Simulation summary

We ran PBEsol on CLiTl (No. 216) and found that its formation energy is 0.77 eV/atom.

We ran PET-OMat-S (machine-learned potential) on CdNaSb (No. 129) and found that its formation energy is -0.30 eV/atom.